[PBEsol ΔSCF on r2SCAN+rVV10 geometries] bare (110)-oriented tungsten surface, surface W atom (bonded to 10 W, and to 2 O of the adsorbate; 0.1 Å above the adsorbate-free surface's top heavy atom; one of 2 alike) beside reacted O3 (split into 3 × O (on W)), surface coverage 0.88 nm⁻² (remark: its lab check passed, but had no case like this; other products may be lower): Fermi-referenced W 4f7/2 XPS binding energy calibrated to a single measured peak = 31.62 eV, tungsten 4f7/2 core-electron binding energy shift (ΔCEBE) from the same level in the substrate = 0.22 eV